Calculated properties

When GeSeF in C2/m is calculated with r²SCAN+rVV10, the V_zz(F) is 15.3 ×10²¹ V/m² and the asymmetry parameter of the electric field gradient at F is 0.03.
When Ta4Al3 in P6/mmm is calculated with DFT (r2SCAN), the volume is 16.6 Å3/atom.
We ran DFT (r2SCAN) on Sc2RuIn3 in P6_3/mmc and found that its imaginary part of the interband dielectric function at 0.5 eV is 43, its imaginary part of the interband dielectric function at 0.75 eV is 32, its imaginary part of the interband dielectric function at 1 eV is 38, its imaginary part of the interband dielectric function at 1.25 eV is 32, its imaginary part of the interband dielectric function at 1.5 eV is 28 and its imaginary part of the interband dielectric function at 2 eV is 21.
When Sc3P2S in P-3m1 is calculated with DFT (r2SCAN), the compression modulus is 101 GPa.